Simulation summary

r2SCAN on HSE06 geometries predicts that the hafnium–beryllium complex (Hf_Al–Be_Al) in wurtzite AlN (charge -1, spin 1/2, about C1 symmetry, nucleus: Al with 4 N at 1.87 to 1.90 Å, 5.36 Å from the atom with the most spin) has a ²⁷Al CQ of 2.38 MHz and a spin-up minus spin-down electron count in the atom's Voronoi cell of 0.007 electrons.

DFT-HSE06 predicts that the vacancy–zinc complex (V_Al–Zn_Al) in α-Al₂O₃ (charge -2, spin 1, about C1 symmetry, nucleus: Al with 6 O at 1.83 to 1.96 Å, 4.66 Å from the atom with the most spin) has a ²⁷Al CQ of -2.75 MHz, a ηQ of 0.52, a spin-up minus spin-down electron count in the atom's Voronoi cell of -0.004 electrons, a spin-up minus spin-down s occupation in the atom's PAW sphere of -0.002 electrons and a local p-channel spin population (PAW-sphere projection) of -0.004 electrons.